First-principles data

amorphous HfO2 with 6.7 OH groups/nm², Ta atom (bonded to 5 N, and to O of the surface) of intact adsorbed Ta(NMe2)5, surface coverage 0.84 nm⁻²; r2SCAN ΔSCF on r2SCAN+rVV10 geometries (remark: not checked against measurements; one small patch, and a learned potential made the glass; a bond of the surface opens; less sure for a transition metal in a compound); core-level Ta 4f7/2 binding-energy shift (relative to Ta bonded to 5 N in gaseous Ta(NMe2)5): 0.02 eV; initial-state part of the Ta 4f7/2 shift (relative to Ta bonded to 5 N in gaseous Ta(NMe2)5): 0.86 eV; final-state (screening) part of the Ta 4f7/2 shift (relative to Ta bonded to 5 N in gaseous Ta(NMe2)5): -0.84 eV
clean anatase TiO2(101), Ta atom (in C8H24N4Ta; bonded to 4 N, and to 3 O of the surface) of the adsorbed product of the step Ta(NMe2)5 → Ta(NMe2)4* + NMe2*, surface coverage 0.86 nm⁻²; HSE06 ΔSCF on r2SCAN+rVV10 geometries (remark: not checked against measurements; the product may have lower forms; less sure for a transition metal in a compound); core-level Ta 4f7/2 binding-energy shift (relative to Ta bonded to 5 N in gaseous Ta(NMe2)5): 2.27 eV
bare cubic TaN(100), distorted, Ta atom (bonded to 5 Cl, and to N and 2 Ta of the surface) of intact adsorbed TaCl5, coverage 0.65 per nm²; r2SCAN ΔSCF on r2SCAN+rVV10 geometries (remark: its lab check passed, but had no case like this; the thin slab distorts; the surface is metastable, as it has a lower form; the slab is probably too thin, so it may be 0.4 eV off; less sure for a transition metal in a compound); core-level Ta 4f7/2 binding-energy shift (relative to the substrate's own line): -0.25 eV; initial-state part of the Ta 4f7/2 shift (relative to the substrate's own line): -0.24 eV; final-state (screening) part of the Ta 4f7/2 shift (relative to the substrate's own line): -0.01 eV
amorphous Ta2O5 with 4.7 OH groups/nm², surface Ta atom (bonded to 5 O, and to O of the adsorbate; 1.9 Å below the adsorbate-free surface's top heavy atom) beside intact adsorbed EtOH, surface coverage 0.79 nm⁻²; PBEsol ΔSCF on r2SCAN+rVV10 geometries (remark: its lab check passed, but had no case like this; one small patch, and a learned potential made the glass; the surface is metastable, as it has a lower form; less sure for a transition metal in a compound); core-level Ta 4f7/2 binding-energy shift (relative to the substrate's own line): 0.33 eV